Calculated properties

DFT-r2SCAN run on diamond (carbon), nitrogen–tin defect pair (N_{C}–Sn_{C}), charge -1 (remark: such values missed their lab check; one k-point can split like atoms by about 0.3 eV) finished: C 1s binding-energy shift from the defect-free crystal in the initial-state approximation (average of 3 atoms 2.9 Å from the defect center) = -0.90 eV, carbon 1s initial-state core-level shift (CLS) in binding energy with respect to the pristine crystal, for the one atom with the lower value among 2 inequivalent types 3.0 Å from the center of the defect = -0.75 eV, initial-state C 1s core-level binding energy shift relative to the pristine crystal for an atom 3.0 Å from the defect center (higher value of 2 inequivalent site types at that distance) = -0.67 eV, defect-induced change in the 1s binding energy of one carbon atom 3.3 Å from the center of the defect (initial-state model, relative to the perfect crystal) = -0.62 eV, C 1s binding-energy shift from the defect-free crystal in the initial-state approximation (average of 2 atoms 4.2 Å from the defect center) = -0.94 eV
DFT-r2SCAN run on 4H-silicon carbide, beryllium replacing silicon next to vanadium replacing silicon, 4H polytype, charge -1, on the Si site with 4 C at 1.88 to 1.89 Å and the Si site with 4 C at 1.89 to 1.90 Å (remark: such values missed their lab check) finished: defect-induced change in the 1s binding energy of one carbon atom 1.2 Å from the center of the defect (initial-state model, relative to the perfect crystal) = -0.52 eV, defect-induced change in the 1s binding energy of one carbon atom 2.0 Å from the center of the defect (initial-state model, relative to the perfect crystal) = -1.12 eV, C 1s binding-energy shift from the defect-free crystal in the initial-state approximation (average of 2 atoms 2.5 Å from the defect center) = -0.23 eV, Si 2p binding-energy shift from the defect-free crystal in the initial-state approximation (average of 2 atoms 2.6 Å from the defect center) = -0.45 eV, C 1s binding-energy shift from the defect-free crystal in the initial-state approximation (average of 2 atoms 2.9 Å from the defect center) = -1.27 eV, defect-induced change in the 1s binding energy of one carbon atom 3.4 Å from the center of the defect (initial-state model, relative to the perfect crystal) = -0.08 eV